Computed values

compound & symmetry & system & method & result \\
\hline
tetragonal Zn2GeTe4 & I-42m, No. 121 & - & PET-OMAD-S (machine-learned potential) & shear modulus (VRH average) 18.24 GPa; Young's modulus (Voigt–Reuss–Hill average) 45.49 GPa; stiffness matrix element C11 44.42 GPa; stiffness matrix element C12 15.88 GPa; stiffness matrix element C13 25.74 GPa; stiffness matrix element C33 50.87 GPa \\
trigonal PbLaCsF6 & P321, No. 150 & P3 order with 40% unlike pairs & CAM-B3LYP & calculated E_gap 9.33 eV \\